Calculated properties

Formula  Space group  System  Method  Remark  Surface formation energy [J/m2]
tetragonal BaScSn(100) surface  P4/nmm  film 5.0 angstroms in thickness  HSE06  doubtful: it includes the strain energy of another functional's geometry  0.71